## BaGeAs2O8 in #12, +1% equibiaxial strain in (001)
SevenNet-l3i5+D3(BJ) (machine-learned potential) results
lowest zone-center optical phonon frequency (negative if imaginary): 56.67 1/cm

## PdTeO3 in #11, +1% biaxial (001) strain at constant perpendicular cell length
rVV10 results
lowest zone-center optical phonon frequency (negative if imaginary): 85.39 1/cm